At the hybrid DFT (HSE06) level, Cd4Zn3S6Se [R3m] shows a calculated E_gap of 1.72 eV.
At the LDA+SOC level, CaBr2 [R-3m] shows a calculated E_gap of 4.07 eV.
According to mBEEF, cubic ZnTe ((001) in-plane biaxial strain of -0.5%) has a calculated E_gap of 1.65 eV. When unstrained ZnTe (zinc blende, F-43m) is measured, the band gap is 2.25 eV.
At the GW (G0W0@HSE06) level, OsRuAs4 [P2/m] shows a calculated E_gap of 1.14 eV.
According to r2SCAN+rVV10, GeBi2Te4 [R-3m] ([0001] axis strained uniaxially by -0.5%) has a calculated E_gap of 0.77 eV. As measured, unstrained GeBi2Te4 (R-3m) has a band gap of 0.2 eV (0 K).
At the evGW0@r2SCAN level, SrInGeH [P3m1] shows a calculated E_gap of 0.98 eV.
At the M08-HX level, Cd4Hg2S4TeSe [P1] shows a calculated E_gap of 3.37 eV.
According to mBEEF, Sn2P2Te5 [P-3m1] (remark: doubtful: the gap is so narrow that the bands may be crossed or inverted) has a calculated E_gap of 0.10 eV.